Calculated properties

Calculations on interstitial O in ZrO2 (Pca21) with r2SCAN, against HSE06's band edges yield a donor energy level below the bottom of the conduction band of 4.63 eV, an acceptor level position above E$_{v}$ of 2.16 eV and a deepest defect level measured from the nearest band edge of 2.16 eV.
Calculations on interstitial Na in Sc2Mo3O12 (Pbcn) with r2SCAN, against HSE06's band edges yield a donor energy level below the bottom of the conduction band of 1.05 eV and a deepest defect level measured from the nearest band edge of 1.05 eV.
With r2SCAN, against HSE06's band edges, we obtain for a K$_{\mathrm{i}}$ center in orthorhombic Y$_{2}$W$_{3}$O$_{12}$ a donor energy level below the bottom of the conduction band of 1.47 eV and a deepest defect level measured from the nearest band edge of 1.47 eV.
Calculations on an Ar$_{\mathrm{i}}$ center in tetragonal InAlP$_{2}$ (#115) with r2SCAN, against HSE06's band edges yield a donor energy level below the bottom of the conduction band of 1.83 eV and a deepest defect level measured from the nearest band edge of 0.44 eV.
With r2SCAN, against HSE06's band edges, we obtain for a vanadium-on-Al substitution in cubic GaAl$_{3}$P$_{4}$ (#215) a donor energy level below the bottom of the conduction band of 1.93 eV, an acceptor level position above E$_{v}$ of 2.13 eV and a deepest defect level measured from the nearest band edge of 0.38 eV.
Calculations on a C$_{\mathrm{i}}$ center in rhombohedral GeAs$_{2}$Se$_{4}$ (#166) with r2SCAN+rVV10, against HSE06's band edges yield a donor energy level below the bottom of the conduction band of 0.59 eV, an acceptor level position above E$_{v}$ of 0.29 eV and a deepest defect level measured from the nearest band edge of 0.29 eV.
With r2SCAN+rVV10, against HSE06's band edges, we obtain for a P$_{\mathrm{i}}$ center in rhombohedral BiSbTe$_{3}$ (#160) a donor energy level below the bottom of the conduction band of 0.48 eV, an acceptor level position above E$_{v}$ of 0.16 eV and a deepest defect level measured from the nearest band edge of 0.16 eV.
Calculations on a Ba$_{\mathrm{La}}$ center in orthorhombic La$_{2}$NHCl$_{2}$ (#72) with r2SCAN, against HSE06's band edges yield a donor energy level below the bottom of the conduction band of 2.15 eV, a deepest defect level measured from the nearest band edge of 1.87 eV and a depth of the impurity acceptor level above the top of the valence band of 1.87 eV.
Calculations on a C$_{\mathrm{i}}$ center in monoclinic Ca$_{2}$Hf$_{3}$O$_{8}$ (#12) with r2SCAN, against HSE06's band edges yield a donor energy level below the bottom of the conduction band of 2.33 eV, an acceptor level position above E$_{v}$ of 3.79 eV and a deepest defect level measured from the nearest band edge of 2.33 eV.
Calculations on a Cr$_{\mathrm{Bi}}$ center in monoclinic Ba$_{2}$ErBiO$_{6}$ (#12) with r2SCAN, against HSE06's band edges (remark: 4f levels left out) yield a donor energy level below the bottom of the conduction band of 1.96 eV, an acceptor level position above E$_{v}$ of 2.15 eV and a deepest defect level measured from the nearest band edge of 1.70 eV.
Calculations on a Co$_{\mathrm{i}}$ center in monoclinic Ba$_{2}$ZnO$_{3}$ (#15) with r2SCAN, against HSE06's band edges yield a donor energy level below the bottom of the conduction band of 1.17 eV, an acceptor level position above E$_{v}$ of 3.95 eV and a deepest defect level measured from the nearest band edge of 1.67 eV.
Calculations on a Ga$_{\mathrm{Ge}}$ center in orthorhombic Sr$_{2}$GeO$_{4}$ (#33) with r2SCAN, against HSE06's band edges yield a donor energy level below the bottom of the conduction band of 4.16 eV.
Calculations on a Mn$_{\mathrm{i}}$ center in rhombohedral Sr$_{2}$Zr$_{7}$O$_{16}$ (#148) with r2SCAN, against HSE06's band edges yield a donor energy level below the bottom of the conduction band of 1.15 eV, an acceptor level position above E$_{v}$ of 4.70 eV and a deepest defect level measured from the nearest band edge of 2.49 eV.
Calculations on interstitial H in Ag6SiO4(SO4) (I41/amd) with a hydrogen-like model (on r2SCAN's band mass) (remark: a hydrogen-like estimate) yield a donor energy level below the bottom of the conduction band of 0.12 eV and a deepest defect level measured from the nearest band edge of 0.12 eV.
Calculations on a Cd$_{\mathrm{i}}$ center in tetragonal Cd$_{3}$ZnTe$_{4}$ (#121) with r2SCAN, against HSE06's band edges yield a donor energy level below the bottom of the conduction band of 0.27 eV and a deepest defect level measured from the nearest band edge of 0.41 eV.
Calculations on an As$_{\mathrm{i}}$ center in trigonal Bi$_{4}$GeSe$_{7}$ (#164) with r2SCAN+rVV10, against HSE06's band edges yield a donor energy level below the bottom of the conduction band of 0.07 eV, an acceptor level position above E$_{v}$ of 0.78 eV and a deepest defect level measured from the nearest band edge of 0.07 eV.
With r2SCAN, against HSE06's band edges, we obtain for a Fe$_{\mathrm{i}}$ center in monoclinic Cu$_{2}$CdGeTe$_{2}$S$_{2}$ (#5) a donor energy level below the bottom of the conduction band of 0.19 eV, an acceptor level position above E$_{v}$ of 0.85 eV and a deepest defect level measured from the nearest band edge of 0.42 eV.
With r2SCAN, against HSE06's band edges, we obtain for Cu on Si's site in moganite (SiO2) (C2/c) a donor energy level below the bottom of the conduction band of 7.16 eV, an acceptor level position above E$_{v}$ of 2.56 eV, a deepest defect level measured from the nearest band edge of 2.85 eV, a photon energy ħω_max at the maximum of the defect emission band of 4.03 eV and a classical capture barrier of 4.55 eV.
Calculations on a Sb$_{\mathrm{Si}}$ center in monoclinic Ga$_{3}$SiCN$_{3}$ (#6) with r2SCAN, against HSE06's band edges yield a donor energy level below the bottom of the conduction band of 0.36 eV and a deepest defect level measured from the nearest band edge of 0.36 eV.
Calculations on a H$_{\mathrm{i}}$ center in tetragonal MgZnS$_{2}$ (#115) with r2SCAN, against HSE06's band edges yield a donor energy level below the bottom of the conduction band of 1.46 eV, a deepest defect level measured from the nearest band edge of 1.46 eV, an acceptor level position above E$_{v}$ of 2.35 eV and a formation energy of interstitial H⁺ with the Fermi level at the valence band maximum of -0.10 eV.
Calculations on an Ag$_{\mathrm{i}}$ center in monoclinic MgCd$_{2}$Te$_{3}$ (#9) with a hydrogen-like model (on r2SCAN+rVV10's band mass) (remark: a hydrogen-like estimate) yield a donor energy level below the bottom of the conduction band of 0.02 eV and a deepest defect level measured from the nearest band edge of 0.02 eV.
With r2SCAN, against HSE06's band edges, we obtain for an Au$_{\mathrm{i}}$ center in monoclinic B$_{4}$C (#8) a donor energy level below the bottom of the conduction band of 1.01 eV, an acceptor level position above E$_{v}$ of 2.79 eV and a deepest defect level measured from the nearest band edge of 1.01 eV.
With r2SCAN, against HSE06's band edges, we obtain for Cu on Ga's site in GaAl7O12 (R-3) a donor energy level below the bottom of the conduction band of 6.38 eV, an acceptor level position above E$_{v}$ of 3.15 eV and a deepest defect level measured from the nearest band edge of 3.15 eV.
With r2SCAN, against HSE06's band edges, we obtain for a Te$_{\mathrm{i}}$ center in hexagonal InTa$_{7}$O$_{19}$ (#188) a donor energy level below the bottom of the conduction band of 0.91 eV and a deepest defect level measured from the nearest band edge of 0.91 eV.
Calculations on interstitial S in CeNBr (P4/nmm) with r2SCAN, against HSE06's band edges (remark: relaxed again to a c axis 13% longer than its try's) yield a donor energy level below the bottom of the conduction band of 1.48 eV.
Calculations on Cr on Si's site in Ag2MgSiTe4 (I-42m) with r2SCAN+rVV10, against HSE06's band edges yield a donor energy level below the bottom of the conduction band of 1.31 eV, an acceptor level position above E$_{v}$ of 0.78 eV, a deepest defect level measured from the nearest band edge of 0.65 eV, a photon energy ħω_max at the maximum of the defect emission band of 0.62 eV and a classical capture barrier of 0.60 eV.
With r2SCAN, against HSE06's band edges, we obtain for V on Mo's site in Y6MoO12 (R-3) a donor energy level below the bottom of the conduction band of 2.44 eV, an acceptor level position above E$_{v}$ of 1.20 eV and a deepest defect level measured from the nearest band edge of 1.20 eV.
With r2SCAN, against HSE06's band edges, we obtain for interstitial Fe in Bi10Mo3O24 (C2) a donor energy level below the bottom of the conduction band of 0.79 eV and a deepest defect level measured from the nearest band edge of 1.67 eV.
With r2SCAN, against HSE06's band edges, we obtain for a Se$_{\mathrm{i}}$ center in cubic La$_{3}$Ga$_{5}$O$_{12}$ (#230) a donor energy level below the bottom of the conduction band of 2.47 eV, an acceptor level position above E$_{v}$ of 3.65 eV and a deepest defect level measured from the nearest band edge of 2.31 eV.
With a hydrogen-like model (on r2SCAN's band mass), we obtain for a Ga$_{\mathrm{i}}$ center in trigonal Sc$_{2}$In$_{4}$O$_{9}$ (#165) (remark: a hydrogen-like estimate) a donor energy level below the bottom of the conduction band of 0.02 eV.
Calculations on Mo on Ru's site in RuO4 (P-43n) with r2SCAN+rVV10, against HSE06's band edges yield a donor energy level below the bottom of the conduction band of 0.90 eV and a deepest defect level measured from the nearest band edge of 0.90 eV.
Calculations on an Al$_{\mathrm{Sn}}$ center in triclinic In$_{4}$Sn$_{3}$O$_{12}$ (#2) with r2SCAN, against HSE06's band edges yield a donor energy level below the bottom of the conduction band of 1.31 eV, an acceptor level position above E$_{v}$ of 1.45 eV and a deepest defect level measured from the nearest band edge of 1.31 eV.